Computed values

Calculations on WVSe2Te2 (P-6m2) with rVV10 yield a lattice parameter a of 3.477 angstrom and a unit cell dimension c of 13.64 angstrom.